Computed values

## SiMe3(NMe2) adsorbed on bare amorphous Al2O3, coverage 0.90 per nm², reacted: split into SiC4H12N (on Al and O) and CH3 (on Al), 1 Si-C bond opened
r2SCAN+rVV10 results
remark: not checked against measurements; one small patch, and a learned potential made the glass; other products may be lower
reactive adsorption energy from the gas (negative if exothermic): -2.56 eV

## solid Pb(C14H23)2 (C14H23 has SMILES CC(C)c1cc(C(C)C)c(C(C)C)[cH-]1), crystal of discrete molecules packed in P-1, 1 f.u. in the primitive cell
rev-vdW-DF2 results
remark: this method missed its lab check on differences between like compounds; melting and decomposition are ignored; this method overstates metal-organics' vapor pressures, on average over tenfold; a very soft mode may overstate the entropy and pressure; this functional's sublimation energies depend on the pseudopotentials
log10 of the vapor pressure in Pa (25 °C): -6.4
log10 of the vapor pressure in Pa (125 °C): 0.3
log10 of the vapor pressure in Pa (175 °C): 2.6
log10 of the vapor pressure in Pa (225 °C): 4.3
sublimation temperature at a vapor pressure of 1 Torr: 437 K

## amorphous InGaZnO_x (In/Ga/Zn molar ratio 3/1/1), O atom (bonded to 1 In, 1 Ga and 2 Zn at 1.85 to 2.24 Å), defect-free, melt-quenched sample 5
r2SCAN with semicore states results
remark: such values missed their lab check; a learned potential made the glass
quadrupole coupling C_Q of ¹⁷O: -2.57 MHz

## non-crystalline In-Zn oxide of metal composition In:Zn = 5:1, In atom (bonded to 6 O; 2.44 Å from the defect) at interstitial H (charge +1; as a hydroxyl; nearest metals Zn at 2.3 Å, In at 2.4 Å, In at 2.4 Å, In at 2.6 Å and In at 3.7 Å)
r²SCAN results
remark: such values missed their lab check, which had only other elements; a learned potential made the glass
quadrupole coupling C_Q of ¹¹⁵In: 220 MHz
field-gradient asymmetry η: 0.17

## zincblende gallium arsenide, Si_As–V_As center, charge -1, spin 1/2, about C1 symmetry, nucleus: Ga with 3 As at 2.48 to 2.49 Å, with the most spin
r2SCAN on HSE06 geometries results
remark: this charge is never the stable one; the isotropic part lacks core polarization; in a test radical the isotropic part was over 25% off the all-electron value
isotropic ⁶⁹Ga hyperfine coupling a: 2038 MHz
axial ⁶⁹Ga hyperfine coupling b (A∥ = a + 2b): 71.0 MHz

## carbon adatom on iridium (110)
GGA-PBEsol results
remark: the same calculation in r2SCAN+rVV10 missed its lab check on barriers
hopping diffusion barrier in the easiest direction: 0.886 eV

## monoclinic HfO2 (P21/c), La on Hf's site next to Sc on Hf's site, charge -1, spin 1/2, about C1 symmetry, nucleus: O with 3 Hf at 2.04 to 2.13 Å, 4.88 Å from the atom with the most spin
HSE results
remark: this charge is never the stable one
principal ¹⁷O hyperfine value (smallest in size): -0.32 MHz
principal ¹⁷O hyperfine value (middle in size): -0.42 MHz
principal ¹⁷O hyperfine value (largest in size): -8.88 MHz
core-polarization part of the isotropic ¹⁷O hyperfine coupling: 2.21 MHz

## titanium aluminide (TiAl) (P4/mmm), L1₀, (111)[11-2] shear, other stresses relaxed
r²SCAN results
remark: run without spin, though a magnetic state lies lower at the highest stress
lowest phonon frequency (over a small supercell's wavevectors without the translations, negative if imaginary, at 10.5% shear strain): 2.46 THz

## non-crystalline In-Zn oxide of metal composition In:Zn = 1:3, Zn atom (neighbours O at 1.96, 2.05 and 2.08 Å; H at 1.75 Å; nearest metal Zn at 2.86 Å; 1.75 Å from the defect) at an O vacancy holding two H (charge 0; as two H on metals; the missing O was bonded to 3 In and 1 Zn; nearest metals In at 1.7 Å, Zn at 2.3 Å, In at 2.4 Å, In at 2.7 Å and In at 3.6 Å)
r2SCAN ΔSCF results
remark: not checked against measurements; a learned potential made the glass
core-level Zn 2p binding-energy shift (relative to its element's mean in the defect-free film): 0.18 eV

## non-crystalline In-Ga oxide of metal composition In:Ga = 1:2, In atom (bonded to 5 O; 3.62 Å from the defect) at an O vacancy holding one H (charge +1; as H on metal; the missing O was bonded to 3 In and 1 Ga; nearest metals Ga at 1.9 Å, In at 2.1 Å, In at 2.3 Å, In at 2.7 Å and In at 3.6 Å)
r²SCAN results
remark: not checked against measurements; a learned potential made the glass; without the cell's charged background, about 0.2 eV higher per unit of positive charge; with the core hole its sign may differ
initial-state In 1s binding-energy shift (relative to its element's mean in the defect-free film): 0.09 eV
initial-state In 1s binding-energy shift (relative to the same atom without the defect): 0.02 eV

## diamond cubic silicon, Pt_Si–Na_i center, charge 0, spin 1/2, about C1 symmetry, nucleus: Si with 1 Pt at 2.33 Å and 3 Si at 2.33 to 2.38 Å, 2.33 Å from the atom with the most spin
HSE results
remark: the ground state is unsure
net spin on the atom (in its Voronoi cell): 0.150 electrons
net s spin on the atom (in its PAW sphere): 0.008 electrons
net p spin on the atom (in its PAW sphere): 0.052 electrons
net d spin on the atom (in its PAW sphere): 0.002 electrons

## non-crystalline Ga-Zn oxide of metal composition Ga:Zn = 2:1, O atom (neighbours Ga at 1.87 Å (which has 4 O), Ga at 1.89 Å (4 O), Ga at 1.92 Å (5 O)), melt-quench model no. 6, without defects, 1 eV smearing, energy calibration from the experimental ZnO peak position
r2SCAN with a full core hole results
remark: not checked against measurements; a learned potential made the glass
peak cross-section of the O K-edge absorption (1st of 2 peaks): 1.25 Mb
peak cross-section of the O K-edge absorption (2nd of 2 peaks): 0.76 Mb